Simulation summary

[v2-sregTM] hexagonal Nb₂CN(112̄0) (space group P6̄m2), slab thickness = 6.0 Å: density of states within about 0.2 eV of the Fermi level = 0.619 states/eV per atom
[HSE12s] tetragonal intermetallic CoPd₄Al₅ (space group P4/mmm): density of states within about 0.2 eV of the Fermi level = 0.225 states/eV per atom, spin polarisation near the Fermi level = 1.87 %, largest spin moment on one atom = 1.705 μB
[AM05] tetragonal intermetallic La₄YGa₅(110) (space group P4/mmm), slab thickness = 5.2 Å (remark: doubtful): density of states within about 0.2 eV of the Fermi level = 0.754 states/eV per atom
[DFT (PBEsol)] tetragonal ZrNbN (zirconium niobium nitride) (space group P4/nmm), (100) face, slab thickness = 9.9 Å: density of states within about 0.2 eV of the Fermi level = 0.539 states/eV per atom
[DFT (PBEsol)] cubic intermetallic HfPdCuIn(110) (space group F4̄3m), slab thickness = 6.8 Å: density of states within about 0.2 eV of the Fermi level = 0.756 states/eV per atom
[DFT (r2SCAN)] hexagonal NaFeH₃ (sodium iron hydride) (space group P6₃/mmc), (112̄0) face, slab thickness = 7.5 Å: density of states within about 0.2 eV of the Fermi level = 0.230 states/eV per atom, spin polarisation near the Fermi level = -37.39 %, largest spin moment on one atom = 1.998 μB
[DFT (r2SCAN)] trigonal CrMoCN(112̄0) (space group P3m1), slab thickness = 4.2 Å: density of states within about 0.2 eV of the Fermi level = 0.752 states/eV per atom
[HSE03] tetragonal Mn₂Zr₂CGe₂(100) (space group I4/mmm), slab thickness = 5.7 Å: density of states within about 0.2 eV of the Fermi level = 0.457 states/eV per atom, spin polarisation near the Fermi level = -24.94 %, largest spin moment on one atom = 3.957 μB